Simulation summary

transition-state theory on HSE06-D3(BJ)//r2SCAN+rVV10 predicts that H2O adsorbed on a full inhibitor layer of acetylacetone (enol) (bound by Hacac + OH* → C5H7O2* + H2O; 3.3 per nm²) on amorphous HfO2 film surface with an areal OH density of 6.7/nm² (A = 1.19 nm² per cell) (remark: r2SCAN+rVV10 missed its lab check on layers' densities and losses; one patch of a glass that a learned potential made) has an Arrhenius E_des for intact molecular desorption at 250 °C of 0.69 eV, a log10(k_des/s⁻¹) for molecular desorption at 150 °C of 7.9, a log10(k_des/s⁻¹) for molecular desorption at 250 °C of 9.5, a log10(k_des/s⁻¹) for molecular desorption at 350 °C of 10.5 and a log10(k_des/s⁻¹) for molecular desorption at 450 °C of 11.3.

HSE06+rVV10 on r2SCAN+rVV10 geometries gives single Re atom on suspended graphene with one C vacancy and N substituted at all 3 rim sites (remark: the same calculation in r2SCAN+rVV10 missed its lab check; a lower state that displaces an atom of the sheet isn't counted) an energy at the most stable site relative to an adatom on the pristine sheet of -4.05 eV.